DFT results

YPdGa [P-62m]
functional: r²SCAN
interband ε2 (3 eV): 11
interband ε2 (5 eV): 6.8

hexagonal YTaN2 [P6_3/mmc]
functional: r²SCAN
interband ε2 (0.5 eV): 0.00
interband ε2 (0.75 eV): 0.66
interband ε2 (1 eV): 2.1
interband ε2 (1.25 eV): 8.3
interband ε2 (1.5 eV): 17
interband ε2 (2 eV): 19

tetragonal Nb2IrB2 [P4/mbm]
functional: r²SCAN
interband ε2 (3 eV): 21
interband ε2 (5 eV): 13

ScPd2InGa2 [P-3m1]
functional: r²SCAN
interband ε2 (3 eV): 11
interband ε2 (5 eV): 7.3

orthorhombic Ba2Pd5Cu5 [Pmmm]
functional: r²SCAN
interband ε2 (0.5 eV): 12
interband ε2 (0.75 eV): 16
interband ε2 (1 eV): 20
interband ε2 (1.25 eV): 24
interband ε2 (1.5 eV): 23
interband ε2 (2 eV): 16

orthorhombic Ca3Ag2Ga9 [Immm]
functional: r²SCAN
interband ε2 (0.5 eV): 59
interband ε2 (0.75 eV): 49
interband ε2 (1 eV): 33
interband ε2 (1.25 eV): 28
interband ε2 (1.5 eV): 32
interband ε2 (2 eV): 34

hexagonal Ti4AlC3 [P6_3/mmc]
functional: r²SCAN
interband ε2 (3 eV): 17
interband ε2 (5 eV): 12

rhombohedral V2RhC [R3m]
functional: r²SCAN
interband ε2 (0.5 eV): 85
interband ε2 (0.75 eV): 107
interband ε2 (1 eV): 56
interband ε2 (1.25 eV): 52
interband ε2 (1.5 eV): 47
interband ε2 (2 eV): 30

orthorhombic Y3In [Immm]
functional: r²SCAN
interband ε2 (0.5 eV): 51
interband ε2 (0.75 eV): 45
interband ε2 (1 eV): 28
interband ε2 (1.25 eV): 19
interband ε2 (1.5 eV): 17
interband ε2 (2 eV): 18

rhombohedral BaLaS2 [R-3m]
functional: r2SCAN+rVV10
interband ε2 (3 eV): 0.36
interband ε2 (5 eV): 4.7

orthorhombic ZrSe [Pnma]
functional: r²SCAN
interband ε2 (3 eV): 11
interband ε2 (5 eV): 7.4

CuPdRh2O6 [Cmmm]
functional: r2SCAN+U
interband ε2 (0.5 eV): 29
interband ε2 (0.75 eV): 15
interband ε2 (1 eV): 9.4
interband ε2 (1.25 eV): 4.7
interband ε2 (1.5 eV): 4.2
interband ε2 (2 eV): 6.0

tetragonal TiPd6Au [P4/mmm]
functional: r²SCAN
interband ε2 (0.5 eV): 59
interband ε2 (0.75 eV): 60
interband ε2 (1 eV): 38
interband ε2 (1.25 eV): 30
interband ε2 (1.5 eV): 37
interband ε2 (2 eV): 40

orthorhombic Mg6In5 [Cmmm]
functional: r²SCAN
interband ε2 (0.5 eV): 90
interband ε2 (0.75 eV): 62
interband ε2 (1 eV): 42
interband ε2 (1.25 eV): 49
interband ε2 (1.5 eV): 39
interband ε2 (2 eV): 26

Ni2P [P-62m]
functional: r²SCAN
interband ε2 (3 eV): 12
interband ε2 (5 eV): 8.0

rocksalt ytterbium phosphide
functional: r²SCAN
interband ε2 (3 eV): 4.9
interband ε2 (5 eV): 6.3

YScPtGa [Amm2]
functional: r²SCAN
interband ε2 (0.5 eV): 56
interband ε2 (0.75 eV): 59
interband ε2 (1 eV): 38
interband ε2 (1.25 eV): 32
interband ε2 (1.5 eV): 23
interband ε2 (2 eV): 16

orthorhombic MgZr5Ru6 [Immm]
functional: r²SCAN
interband ε2 (3 eV): 22
interband ε2 (5 eV): 15

tetragonal Ca5Ag2Sn [I4/mcm]
functional: r²SCAN
interband ε2 (3 eV): 5.3
interband ε2 (5 eV): 4.0

CaIrZnSn [Cmc21]
functional: r²SCAN
interband ε2 (3 eV): 9.8
interband ε2 (5 eV): 6.0

cubic CoZnSb [F-43m]
functional: r²SCAN
interband ε2 (0.5 eV): 37
interband ε2 (0.75 eV): 12
interband ε2 (1 eV): 11
interband ε2 (1.25 eV): 17
interband ε2 (1.5 eV): 14
interband ε2 (2 eV): 17

AuCu3-type TmPt3
functional: r²SCAN
interband ε2 (0.5 eV): 12
interband ε2 (0.75 eV): 17
interband ε2 (1 eV): 14
interband ε2 (1.25 eV): 23
interband ε2 (1.5 eV): 16
interband ε2 (2 eV): 16

tetragonal CaPdAuSi2 [I-4m2]
functional: r²SCAN
interband ε2 (0.5 eV): 44
interband ε2 (0.75 eV): 29
interband ε2 (1 eV): 22
interband ε2 (1.25 eV): 17
interband ε2 (1.5 eV): 16
interband ε2 (2 eV): 11

YTe2 [P4/nmm]
functional: r2SCAN+rVV10
interband ε2 (0.5 eV): 4.3
interband ε2 (0.75 eV): 1.4
interband ε2 (1 eV): 1.1
interband ε2 (1.25 eV): 1.9
interband ε2 (1.5 eV): 3.0
interband ε2 (2 eV): 3.8